Computed values

HSE06 hybrid DFT predicts that the Ge-Si pair (Ge(Al)–Si(Al)) in wurtzite aluminium nitride (P6₃mc, #186) (charge -1, spin 1/2, about Cs symmetry, nucleus: N with 3 Al at 1.83 to 1.87 Å and 1 Ge at 2.03 Å, 2.03 Å from the atom with the most spin, mean of 2 alike) (remark: this charge is never the stable one) has a smallest-magnitude principal value of the ¹⁴N hyperfine tensor of 3.48 MHz, a ¹⁴N A-tensor eigenvalue of intermediate magnitude of 3.63 MHz, a ¹⁴N hyperfine A-tensor eigenvalue with the largest absolute value of 9.77 MHz and a core polarisation term of the ¹⁴N isotropic HFCC of -1.47 MHz.